DFT results

[hybrid DFT (HSE06)] monoclinic GaCoLuO4 (Cm), 12 GPa: atomic volume = 11.3 Å^3/atom
[DFT (r2SCAN)] NbAu2Zn (Fm-3m): atomic volume = 16.9 Å^3/atom